Simulation summary

crystal; space group; method; result
monoclinic YbGeF7; P21; r²SCAN; "electron density of states mass 21 m_e; effective density of conduction states at 300 K 2.4e+21 per cm³; distance to the next conduction band of its spin 0.00 eV; distance to the conduction bottom of the other spin 4.61 eV; hole density of states mass 29 m_e; effective density of valence states at 300 K 3.9e+21 per cm³"
tetragonal TaNi2Ir; P4/mmm; r²SCAN; resistivity times mean free path along worst axis 34.6 ×10⁻¹⁶ Ω m²
tetragonal Pd2HfIn; P4/mmm; r²SCAN; states at the Fermi level 0.48 per eV per atom
orthorhombic Sr2PaS4; Pbam; r²SCAN+rVV10; "electron mass (along c) 3.3 m_e; electron mass (along a) 5.0 m_e; electron mass (along b) 43 m_e"
La4ZrP5; I4; r²SCAN+rVV10; "unscreened plasma energy of free electrons 2.84 eV; least unscreened plasma energy over polarisations 2.78 eV; lowest plasmon 0.90 eV; width of clear window above plasmon 0.00 eV; sunlight absorbed by an opaque piece 63 %; daylight through a 10 nm film 39 %"
tetragonal TlZrTaO6; P42nm; r²SCAN; electron effective mass 0.86 m_e
orthorhombic CaZrO3; Pbam; r²SCAN; "elastic constant (C44) 76.6 GPa; elastic constant (C55) 83.9 GPa; elastic constant (C66) 92.4 GPa"
cubic Rb2NiF6; Fm-3m; r²SCAN+U shifted to the HSE06 gap; "refractive index at long wavelengths 1.58; electronic permittivity 2.49; refractive index at 589 nm 1.61; Abbe number 26; onset of direct absorption at 1 per μm 4.86 eV; theoretical onset above band gap 0.19 eV"